Simulation summary

r²SCAN+rVV10 run on a shorted capacitor of polar (Pca21) Hf0.5Zr0.5O2 (001) between Ti-ended TiN(111) electrodes, 8 cation planes thick, ordered alloy, rock-salt TiN strained to fit the film, single domain, polarization counted from cubic fluorite, with Si in place of all the outermost cations at its top interface, polarized away from the top interface, at the interface that the polarization points away from (remark: not checked against measurements; an interface reacted; the film became distorted at an interface; the film reconstructed here) finished: N_contacts/A for O(film)–Ti(electrode) = 22.7 per nm², length of the shortest contact between oxygen in the film and titanium in the electrode = 1.99 Å, average O(film)–Ti(electrode) contact distance = 2.17 Å, N_contacts/A for Si(film)–Ti(electrode) = 10.1 per nm², length of the shortest contact between silicon in the film and titanium in the electrode = 2.43 Å, average Si(film)–Ti(electrode) contact distance = 2.84 Å
r²SCAN+rVV10 run on a shorted capacitor of polar (Pca21) ZrO2 (001) between Ti-ended TiN(111) electrodes, 8 cation planes thick, rock-salt TiN strained to fit the film, abrupt single-domain model, polarization counted from cubic fluorite, with 1/2 O removed and 1/2 N added for each outermost cation at its top interface, polarized toward the top interface, at the interface that the polarization points away from (remark: not checked against measurements) finished: N_contacts/A for O(film)–Ti(electrode) = 22.5 per nm², length of the shortest contact between oxygen in the film and titanium in the electrode = 2.08 Å, average O(film)–Ti(electrode) contact distance = 2.15 Å, N_contacts/A for Zr(film)–Ti(electrode) = 26.3 per nm², length of the shortest contact between zirconium in the film and titanium in the electrode = 2.89 Å, average Zr(film)–Ti(electrode) contact distance = 3.45 Å